Relaxed structures from a DFT study of the aqueous cleavage of the Ge-O bond of Ge(OH)-OGeOH (a cluster model of GeO) by H3PO4; 3 further explicit waters

They can include metastable forms and fragments. Learned potentials proposed many of the starting structures.

The reactants' complex (2 Ge, 11 H, 10 O and 1 P atoms, singlet), relaxed in B3LYP-D4 in a continuum of water:
24
pbc="F F F"
O -3.081 0.471 1.378
Ge -2.545 2.072 0.577
O -0.98 2.268 1.525
Ge 0.804 2.122 1.405
O 0.817 1.761 -0.428
O -1.285 0.639 -1.108
P -1.338 -0.946 -1.078
O -2.761 -1.265 -0.504
O -1.097 -1.584 -2.39
O -0.33 -1.398 0.047
O 2.148 -1.665 -0.504
O 3.15 0.717 -1.452
O -1.071 -0.89 2.724
H -2.401 0.093 1.991
H 1.685 1.459 -0.792
H -0.342 1.076 -0.917
H -3.018 -0.647 0.27
H 3.265 0.796 -2.413
H 0.662 -1.492 -0.213
H 2.291 -2.355 -1.17
H 2.544 -0.844 -0.885
H 3.995 1.006 -1.07
H -0.431 -0.306 3.159
H -0.68 -1.086 1.847

An intermediate (2 Ge, 11 H, 10 O and 1 P atoms, singlet), relaxed in B3LYP-D4 in a continuum of water:
24
pbc="F F F"
O -2.886 0.816 1.463
Ge -2.651 2.477 0.618
O -1.178 3.018 1.499
Ge 0.518 2.503 1.996
O 0.952 2.003 0.195
O -0.817 0.774 -1.027
P -0.945 -0.755 -0.712
O -2.444 -1.01 -0.327
O -0.81 -1.575 -2.031
O 0.032 -1.161 0.356
O 2.662 -1.238 -0.461
O 1.593 -1.815 -2.889
O -0.134 0.457 2.435
H -2.156 0.633 2.088
H 1.843 1.625 0.112
H -0.016 1.278 -0.536
H -2.745 -0.365 0.402
H 0.146 -1.692 -2.396
H 1.759 -1.146 -0.074
H 3.055 -0.354 -0.407
H 2.11 -1.628 -2.061
H 1.812 -2.728 -3.133
H -0.009 -0.196 1.678
H 0.309 0.08 3.213

An intermediate (2 Ge, 11 H, 10 O and 1 P atoms, singlet), relaxed in B3LYP-D4 in a continuum of water:
24
pbc="F F F"
O 0.356 -0.836 3.712
Ge 1.896 -1.542 3.017
O 2.094 -0.529 1.516
Ge 1.522 1.106 0.835
O -0.482 0.68 1.444
O -0.595 -0.407 -2.674
P 0.189 -0.814 -1.373
O -0.724 -1.269 -0.271
O 1.134 -1.944 -1.923
O 1.074 0.384 -0.935
O 3.249 -2.068 -0.431
O -2.527 1.261 -2.183
O -2.046 2.525 0.273
H -0.087 -0.191 3.124
H -1.088 1.404 1.121
H -1.366 0.233 -2.493
H -0.728 -0.131 0.895
H 3.423 -2.939 -0.044
H 2.92 -1.508 0.321
H 1.978 -2.069 -1.364
H -3.381 0.808 -2.103
H -2.386 1.701 -1.312
H -1.563 3.354 0.116
H -2.86 2.791 0.732

An intermediate (2 Ge, 11 H, 10 O and 1 P atoms, singlet), relaxed in B3LYP-D4 in a continuum of water:
24
pbc="F F F"
O -0.186 0.604 2.667
Ge -1.295 2.03 2.513
O -1.309 2.193 0.68
Ge -0.444 3.206 -0.574
O -0.882 1.835 -2.053
O 0.14 -0.478 -1.965
P 0.413 -1.125 -0.63
O -0.924 -1.727 -0.013
O 1.299 -2.41 -0.883
O 1.08 -0.22 0.393
O -2.845 0.054 -0.076
O 2.248 -3.585 1.276
O 1.341 2.249 -0.141
H 0.224 0.275 1.825
H -0.708 2.185 -2.944
H -0.462 0.886 -2.008
H -1.694 -1.072 -0.022
H 1.658 -2.847 -0.051
H -3.175 0.141 -0.983
H -2.33 0.882 0.095
H 1.568 -3.635 1.968
H 2.964 -3.064 1.674
H 2.048 2.385 -0.794
H 1.271 1.237 0.046

An intermediate (2 Ge, 11 H, 10 O and 1 P atoms, singlet), relaxed in B3LYP-D4 in a continuum of water:
24
pbc="F F F"
O -2.868 0.007 3.257
Ge -3.374 1.23 2.001
O -2.636 0.47 0.506
Ge -1.989 -1.254 0.04
O -1.097 -1.442 1.716
O -0.299 -0.369 -0.872
P 0.069 1.103 -1.021
O 1.064 1.535 0.095
O -1.224 1.978 -0.98
O 0.735 1.449 -2.373
O 1.865 -2.04 -1.487
O 2.785 0.074 -2.915
O 0.584 0.521 2.358
H -2.245 -0.659 2.882
H -0.783 -2.348 1.861
H 1.067 -1.554 -1.182
H 2.561 -0.772 -2.441
H -1.929 1.503 -0.398
H 2.375 -2.218 -0.682
H -0.034 -0.241 2.16
H 1.596 0.913 -2.623
H 2.835 -0.156 -3.857
H 0.869 1.144 1.044
H 0.07 1.128 2.913

An intermediate (2 Ge, 11 H, 10 O and 1 P atoms, singlet), relaxed in B3LYP-D4 in a continuum of water:
24
pbc="F F F"
O -0.211 -0.934 3.613
Ge 1.097 -2.056 3.108
O 1.774 -0.975 1.69
Ge 1.477 0.898 0.955
O -0.333 0.722 1.51
O -0.615 -0.466 -2.59
P 0.132 -0.976 -1.292
O -0.971 -1.13 -0.166
O 0.793 -2.275 -1.608
O 1.093 0.148 -0.83
O 3.015 -2.52 -0.033
O -1.884 1.848 -2.182
O -1.745 2.816 0.477
H -0.373 -0.204 2.959
H -0.865 1.521 1.26
H -1.105 0.399 -2.466
H -0.865 -0.427 0.564
H 3.774 -2.126 -0.49
H 2.357 -1.524 1.069
H 2.272 -2.5 -0.689
H -1.508 2.538 -2.753
H -2.814 1.78 -2.456
H -1.845 2.496 -0.447
H -2.651 2.945 0.798

The products' complex (2 Ge, 11 H, 10 O and 1 P atoms, singlet), relaxed in B3LYP-D4 in a continuum of water:
24
pbc="F F F"
O -0.077 -1.323 3.393
Ge 1.111 -2.258 2.337
O 1.849 -0.692 1.753
Ge 0.58 1.426 0.98
O -0.969 0.441 1.454
O -0.647 -0.349 -2.659
P 0.205 -0.748 -1.382
O -0.812 -1.361 -0.337
O 1.243 -1.73 -1.799
O 0.754 0.558 -0.762
O 3.522 -1.382 -0.315
O -2.485 1.425 -1.844
O -0.809 2.782 -0.158
H -0.686 -1.908 3.873
H -0.793 -0.069 2.277
H -1.371 0.306 -2.447
H -1.017 -0.691 0.417
H 4.03 -0.654 -0.704
H 2.531 -0.867 1.054
H 2.76 -1.522 -0.93
H -3.217 0.979 -1.386
H -2.906 1.988 -2.514
H -1.337 3.341 0.436
H -1.46 2.307 -0.738

A reactant or product on its own (1 Ge, 3 H, 5 O and 1 P atoms, singlet), relaxed in B3LYP-D4 in a continuum of water:
10
pbc="F F F"
O -0.778 0.191 2.568
P -0.605 0.178 1.105
O -1.962 0.67 0.429
O -0.307 -1.272 0.549
O 0.524 1.111 0.558
Ge 1.782 1.133 -0.844
O 1.274 -0.537 -1.399
H -1.956 0.694 -0.544
H 0.258 -1.256 -0.276
H 1.771 -0.911 -2.146
